Computed values

According to SevenNet-l3i5 (machine-learned potential), Co2GeNi2Si [P4mm] has a shear modulus (Hill average) of 46.80 GPa, a Young's modulus (Hill average) of 130.1 GPa, an elastic constant C11 of 225.7 GPa, an elastic constant C12 of 209.4 GPa, an elastic constant C13 of 143.2 GPa and an elastic constant C33 of 339.2 GPa.
As measured, ZnTe (zincblende, F-43m) has a bulk modulus of 52.8 GPa (low-temperature limit). At the LDA level, rock salt zinc telluride [Fm-3m] shows a bulk modulus of 72 GPa.
At the rev-vdW-DF2 level, W2VS4Se2 [P3m1] (spins alternating (10-10) planes) shows a net moment of 0.00 μB per atom.
According to HSE, AlIn3N3Sb [P3m1] has a density of states within about 0.2 eV of the Fermi level of 0.135 states/eV per atom.